DFT results

cobalt digermanide (CoGe2) (space group Pnnm), in the IrGe2 lattice | HSE06 | density of states within about 0.2 eV of the Fermi level 0.195 states/eV per atom | largest spin moment on one atom 1.175 μB
AlCo3Pt2 (space group P2/m) | TASK | density of states within about 0.2 eV of the Fermi level 0.981 states/eV per atom | spin polarisation near the Fermi level -72.59 % | largest spin moment on one atom 1.926 μB
ordered Mg0.5Zn0.5CuGa (space group P-3m1), in the MgIr2ZnGa2 lattice | HSE06 | density of states within about 0.2 eV of the Fermi level 0.242 states/eV per atom
CdRh5 (space group P4/mmm), +1.2% [110] uniaxial strain | optB86b-vdW | density of states within about 0.2 eV of the Fermi level 1.351 states/eV per atom
In2RhPd (space group P4/mmm) | r2SCAN | density of states within about 0.2 eV of the Fermi level 0.467 states/eV per atom | mean Fermi velocity 5.689 10⁵ m/s | Drude plasma energy (mean over directions) 5.964 eV | Drude plasma energy (in the basal plane) 5.366 eV | Drude plasma energy (along c) 7.008 eV | resistivity times mean free path, ρλ (mean over directions) 11.22 10⁻¹⁶ Ω m²
LuCuIn3 (space group I4mm) | PBEsol | density of states within about 0.2 eV of the Fermi level 0.251 states/eV per atom | shear modulus (Hill average) 32.07 GPa | Young's modulus (Hill average) 83.72 GPa | elastic constant C11 113.4 GPa | elastic constant C12 58.14 GPa | elastic constant C13 43.87 GPa
Ga2Cd6N (space group Fm-3m) | PBEsol | density of states within about 0.2 eV of the Fermi level 0.365 states/eV per atom
Nb2Ta2CN (space group P-3m1) | LDA | density of states within about 0.2 eV of the Fermi level 0.388 states/eV per atom
WAu4 (space group R-3m) | PBEsol | density of states within about 0.2 eV of the Fermi level 0.511 states/eV per atom | shear modulus (Hill average) 25.32 GPa | Young's modulus (Hill average) 72.88 GPa | elastic constant C11 251.4 GPa | elastic constant C12 220.4 GPa | elastic constant C13 148.7 GPa
GaIrRuV (space group F-43m), at 4.5 gigapascals | PBEsol | density of states within about 0.2 eV of the Fermi level 0.977 states/eV per atom | mean Fermi velocity 1.661 10⁵ m/s | spin polarisation near the Fermi level 75.11 % | largest spin moment on one atom 0.899 μB
Ir2HfTiY (space group I-4m2) | MS-B86bl | density of states within about 0.2 eV of the Fermi level 0.893 states/eV per atom
η-Ti3N2 | r²SCAN+rVV10 | density of states within about 0.2 eV of the Fermi level 0.403 states/eV per atom